B3LYP-D4/C-PCM run on TS2 for NH₃-assisted Si–N hydrolysis of Si(OH)₃-NHSiH₃ (Si3N4 cluster model) in water, 3 further explicit waters, etchant at 1 mol/L, associative path; at this point: H transfer finished: Si-N bond distance (bond to the leaving group) = 1.738 angstrom, absolute value of the imaginary frequency = 562 cm^-1
B3LYP-D4/C-PCM run on first transition structure in the reaction where the OH⁻ anion cleaves the Si–N bond of Si(OH)₃–NHSiH₃ (a molecular model of silicon nitride) in water, 3 further explicit waters, etchant at 1 mol/L, associative path; at this point: Si-O forms finished: Si-N bond distance (bond to the leaving group) = 1.714 angstrom, absolute value of the imaginary frequency = 160 cm^-1, silicon–oxygen separation along the forming bond = 2.453 angstrom, bond angle between the attacking and departing groups = 81 °
B3LYP-D4/C-PCM run on the third transition state in the aqueous cleavage of the Si-N bond of Si(NH2)3-NHBH2 (a cluster model of SiBN) by HF, 3 further explicit waters, etchant at 1 mol/L, associative path; at this point: Si-N breaks and 2 H transfers finished: Si-N bond distance (bond to the leaving group) = 2.014 angstrom, absolute value of the imaginary frequency = 582 cm^-1
B3LYP-D4/C-PCM run on sixth transition state in the aqueous cleavage of the Si-N bond of Si(NH2)2F-NHSiH3 (a cluster model of silicon nitride) by H3PO4, 2 further explicit waters, etchant at 1 mol/L, associative path; at this point: Si-N breaks finished: Si-N bond distance (bond to the leaving group) = 3.224 angstrom, absolute value of the imaginary frequency = 71 cm^-1